First-principles data

| crystal | space group | case | functional | remark | result |
|---|---|---|---|---|---|
| bixbyite yttrium oxide | - | F-Ge pair (F_O–Ge_Y), lowest-energy structure taken separately for each charge | r²SCAN | its two charges lie on unlike sites or axes; not checked against measurements | (0/−1) charge transition level above the VBM 3.85 eV; pressure coefficient of ε(0/-1) − EV 15 meV/GPa; pressure coefficient of EC − ε(0/-1) 12 meV/GPa |
| O interstitial in amorphous In-Ga-O (In:Ga = 1:1) | - | at a site where it rests at charge 0 as a peroxide ion, with O bonded to Ga at 1.89 Å, In at 2.21 Å, and O bonded to In at 2.15 Å, Ga at 2.27 Å, In at 2.37 Å | r²SCAN | a learned potential made the glass; not checked against measurements, and a related check on crystals missed; one site in one model | (0/−2) charge transition level above the VBM 0.45 eV |
| alpha-Al2O3 | R-3c | La on Al's site, in its lowest form at each charge | DD-r²SCAN | not checked against measurements | (+2/+1) charge transition level above the VBM 1.32 eV; pressure coefficient of ε(+2/+1) − EV -12 meV/GPa; pressure coefficient of EC − ε(+2/+1) 62 meV/GPa |
| cubic InAl₃As₄ | P4̄3m, #215 | F-for-As substitution (F_As), ordered alloy | HSE06 | a charge may not be stable | (0/−2) charge transition level above the VBM 1.97 eV; (0/−2) charge transition level below the CBM 0.18 eV |
| Cr on W's site in free-standing monolayer 2H-WTe2 | - | - | dielectric-dependent range-separated hybrid r²SCAN | such values missed their lab check | (0/−1) charge transition level above the VBM 1.34 eV; (0/−1) charge transition level below the CBM 0.57 eV; (0/-1) transition level referenced to vacuum -3.87 eV |
| YAG (YAG) | - | Pd-for-Y substitution (Pd_Y) | DD-RSH-CAM | less sure for a partly filled d or f shell; the host's gap may be too wide | (+1/0) charge transition level above the VBM 2.27 eV; (+1/0) charge transition level below the CBM 5.81 eV; (0/−1) charge transition level above the VBM 2.99 eV; (0/−1) charge transition level below the CBM 5.09 eV; (−1/−2) charge transition level above the VBM 5.28 eV; (−1/−2) charge transition level below the CBM 2.80 eV |
| cubic BN (boron nitride) | F4̄3m, #216 | Pd-for-B substitution (Pd_B) | G0W0 from r²SCAN + r²SCAN relaxation energies | less sure for a partly filled d or f shell; a charge may not be stable; an unsure finite-size correction; the host's gap may be too narrow; not converged with the cell's size; not checked against measurements | (−2/−3) charge transition level above the VBM 6.12 eV |
| 4H-SiC | P63mc | Mg on Si's site next to interstitial C, on the quasi-cubic site of Si, net spin 0 μB at charge +2 and 1 μB at charge +1, in a metastable form at charge +1 | r²SCAN | the same atoms are lower as another defect; this method missed its lab check | (+2/+1) charge transition level above the VBM 0.61 eV; (+2/+1) charge transition level below the CBM 2.00 eV |
| wurtzite AlN | P63mc | Ca on Al's site next to Ti on Al's site, in its lowest form at each charge | r²SCAN | its two charges lie on unlike sites or axes; not checked against measurements | (+1/0) charge transition level above the VBM 0.13 eV; pressure coefficient of ε(+1/0) − EV 0 meV/GPa; pressure coefficient of EC − ε(+1/0) 42 meV/GPa |
| β-silicon nitride | P6₃/m, #176 | Tc-for-Si substitution (Tc_Si), total magnetization (μB): 0 for q = -1, 1 for q = -2 | HSE06 | - | (−1/−2) charge transition level above the VBM 4.71 eV; (−1/−2) charge transition level below the CBM 1.06 eV |
| monoclinic gallium oxide | - | Na-for-Ga substitution (Na_Ga), 6-fold O-coordinated Ga site, mean distance 2.00 Å, total magnetic moment 0 μB for q = 0 and 1 μB for q = -1 | HISS | this method missed its lab check | (0/−1) charge transition level above the VBM 1.84 eV; (0/−1) charge transition level below the CBM 3.55 eV |
| cubic Mg₃CdTe₄ | P4̄3m, #215 | Nb-for-Mg substitution (Nb_Mg), ordered alloy | DD-RSH-CAM | spin-orbit coupling matters here, and is left out; less sure for a partly filled d or f shell; a charge may not be stable | (0/−1) charge transition level above the VBM 3.23 eV; (0/−1) charge transition level below the CBM 0.12 eV; (−1/−2) charge transition level above the VBM 3.33 eV; (−1/−2) charge transition level below the CBM 0.02 eV |
| monoclinic hafnium oxide | - | interstitial Mo (Moᵢ) | DD-RSH-CAM | a lower state may be missing; less sure for a partly filled d or f shell; this method missed its lab check | (−1/−2) charge transition level above the VBM 6.26 eV; (−1/−2) charge transition level below the CBM 0.59 eV |
| stibnite Sb2S3 | Pnma | Hf on Sb's site, on the 4c site with 5 S neighbours at a mean 2.70 Å | HSE06 | spin-orbit coupling matters here, and is left out; less sure for a partly filled d or f shell; this method missed its lab check | (+1/−1) charge transition level above the VBM 1.46 eV; (+1/−1) charge transition level below the CBM 0.38 eV |
| added Co atom in a-GeS₂ | - | mean of per-cell minimum-energy sites | PBEsol on r²SCAN geometries | not checked against measurements; a learned potential made the glass; the guest binds to a flaw of the glass in some cells; this method may prefer other sites; charge or spin leaves the guest in some cells; inside a band | (+1/0) charge transition level above the VBM -0.03 eV |
| sinoite (disilicon dinitride oxide) | - | B-B pair (B_Si–B_Si), lowest-energy structure taken separately for each charge | r²SCAN | the pair may not be bound; not checked against measurements | (−1/−2) charge transition level above the VBM 1.93 eV; pressure coefficient of ε(-1/-2) − EV 25 meV/GPa; pressure coefficient of EC − ε(-1/-2) 42 meV/GPa |